{"formula": "Rb2NaCuF6", "sg": "Fm-3m", "xc": "DD-RSH-CAM", "remark": "doubtful", "theoretical width of the largest electronic gap close to E_F [eV]": 8.886}
{"formula": "AcTlI", "case": "neutral I vacancy in a sheet, 24-atom cell", "xc": "HISS", "theoretical width of the largest electronic gap close to E_F [eV]": 0.378, "theoretical occupied-unoccupied gap [eV]": 0.378, "total magnetization of the cell [μB]": 1, "largest on-site spin moment [μB]": 0.060}